Formula, Space group, System, Method, Remark, Result
the aqueous reaction SiF(NH2)2(N(SiH3)2) + H2O2 → SiF(NH2)2(OOH) + SiH3(NHSiH3), -, "undissociated molecules at 1 mol/L in pure water, no explicit solvent", LC-ωPBE-D3(BJ)/SMD//B3LYP-D4, checked against only a few measurements, reaction Gibbs energy ΔrG at 25 °C -10.1 kJ mol⁻¹
"Si(OH)3-CH2F cluster (modelling a low-k film, as deposited or after a plasma) undergoing Si-C bond cleavage by HF in water", -, "3 additional explicit water molecules, 1 M etchant, associative mechanism", ωB97M-V/C-PCM//B3LYP-D4, this method missed its lab check; the change with temperature is unreliable, "log₁₀(k_TST/s⁻¹) per bond (80 °C, [etchant] = 1 M) -10.9"
bare C54-TiSi2(001), -, "surface Si atom (bonded to 2 Si and 4 Ti, and to Ru of the adsorbate; level with the adsorbate-free surface's top heavy atom) beside intact adsorbed RuCp2, coverage 0.64 per nm²", r²SCAN+rVV10, "the thin slab distorts; the surface is metastable, as it has a lower form; partly dissociated, with a bond stretched by over 18%; a bond of the surface opens", smallest bonded Si–Si distance 2.51 Å; length of the longest silicon–silicon bond 2.53 Å; smallest bond length d(Si–Ti) 2.61 Å; maximum bond distance r_max(Si–Ti) 2.79 Å; Si–Ru(ads) bond length 2.29 Å
the reaction CH3CHCH2* → CH3CHCH* + H* on Al/Cu-terminated θ-CuAl2(101), -, -, rev-vdW-DF2, not checked against measurements, energy of reaction with all species adsorbed separately -0.22 eV
(110) face of rutile TiO2 without adsorbates, -, "reaction Ti(SCH3)2* + CH3SH(g) → Ti(SCH3)3* + H* (on O) at a top Ti atom (originally bonded to 5 O), surface area of 1.15 nm² per cell", RPBE//r²SCAN+rVV10, not checked against measurements; a state may be metastable; sensitive to the slab's thickness, ligand uptake energy (negative = exothermic) 0.04 eV
a-InZnO (In:Zn = 2:1), -, "O atom (bonded to 3 In and 1 Zn; 3.02 Å from the defect) at an O vacancy with one H 3.7 Å away (charge -1; as H on metal; the missing O was bonded to 1 In and 2 Zn; the metals nearest to the vacant site are Zn at 1.7 Å, In at 1.8 Å, Zn at 1.8 Å, Zn at 3.0 Å and In at 3.4 Å)", r²SCAN, "not checked against measurements; a learned potential made the glass; it may ionize in a larger cell; metals trap two of the electrons, and in HSE06 such forms are almost never as stable as charge +1; without the cell's charged background, about 0.2 eV higher per unit of positive charge; with the core hole its sign may differ", "O 1s binding energy shift without final-state effects, relative to the O average in the defect-free film -0.34 eV; initial-state O 1s core-level shift (CLS) from the same atom's binding energy in the pristine structure 0.02 eV"
MgO, Fm-3m, "S migration by the vacancy mechanism, path: the lowest for long-range travel, on O's site, paired with a vacancy of O, charge 0", GGA-PBEsol, a rival form or path lies close; not checked against measurements, "lowest eigenvalue of the saddle-point elastic dipole tensor relative to the orientation-averaged ground state (positive for lattice expansion) 0.6 eV; intermediate principal component of the activation elastic dipole, saddle point minus orientation-averaged ground state (positive if it expands the crystal) 3.4 eV; highest principal value of the activation elastic dipole tensor (saddle point minus orientation-averaged ground state, positive for expansion) 22.0 eV"
AlRu, Pm-3m, "Mn_Al–Mn_Al defect pair, CsCl-type structure, 108-site supercell, pair separation 4.23 Å (ideal site separation 4.22 Å), 2 shared host neighbours, antiparallel moments", r²SCAN, not checked against measurements, energy cost of switching to parallel (ferromagnetic) alignment of the moments 0.008 eV